{"compound": "trigonal AgAl4Cu2Ir", "space_group": "P3m1", "system": "neutral silver monovacancy (V_Ag), 32 atoms/cell", "method": "r2SCAN meta-GGA", "average outward movement of the atoms coordinating the defect site [angstrom]": -0.296, "largest displacement of a host atom [angstrom]": 1.208}
{"compound": "trigonal MoS4Se2Te2W3", "space_group": "P3m1", "system": "neutral molybdenum monovacancy (V_Mo), 48 atoms/cell", "method": "r²SCAN+D3(BJ)", "average outward movement of the atoms coordinating the defect site [angstrom]": 0.047, "largest displacement of a host atom [angstrom]": 0.072}